[a mean-field microkinetic model on rev-vdW-DF2 (worse than guessing on published processes)] thermal ALD of Cu on Cu(111) from Cu(dmap)2, then Al(CH3)3, doses: 10 Pa for 2 s then 100 Pa for 10 s, with 5 s purges, dmap: 1-dimethylamino-2-propoxide (remark: this model missed its lab check; deposition by the precursor itself is probably false at low temperatures; the precursor already loosens a ligand as it lands; the model has no sink for the precursor's carbon, so any that stays limits growth; unlimited, CVD-like growth from an endless supply of gas, with solid Cu9Al4 favoured): net Cu growth per cycle (400 °C) = 120000 atoms/nm²
[a mean-field microkinetic model on r²SCAN+rVV10//rev-vdW-DF2 (worse than guessing on published processes)] thermal ALD of CuAl2 on Al-terminated θ-CuAl2(001) from [Cu(Me-amd)]2, then Al(CH3CH(CH2)CH3)3, doses: 10 Pa for 2 s then 100 Pa for 10 s, with 5 s purges, Me-amd: N,N'-dimethylacetamidinate (remark: this model missed its lab check; growth from the precursor alone may be false; the precursor already loosens a ligand as it lands; the model has no sink for the precursor's carbon, so any that stays limits growth; saturation is unsure, as dense layers rebuild the surface; no growth of CuAl2, with solid C favoured; that may be false, as this functional puts deposition too far uphill; the co-reactant alone keeps depositing its own metal; not yet steady): net Cu growth per cycle (200 °C) = 0.00 atoms/nm²